Simulation summary

Compound & Case & Method & Remark & Result \\
\hline
oxygen at the coincidence-lattice interface of molybdenum (110) with the aluminum-terminated (0001) face of α-phase Al₂O₃ & one solute atom per 0.77 nm², with Al₂O₃ strained 2.4% and -3.9% to fit a 11:4 surface-cell match at 7.1° rotation & PBEsol & not checked against measurements; an idealized interface, with no sites tried inside the Al2O3; the cell's two interfaces act on each other across the thin layer & energy change on moving the solute from an interstitial site in bulk Mo to the most stable segregation site -3.75 eV \\
polar orthorhombic (Pca21) ZrO2 with Sn on 18.8% of the cation sites & stress-free, one quasi-random Zr26Sn6O64 cell & PBEsol & not checked against measurements & theoretical bandgap (counting any defect levels) 3.4 eV \\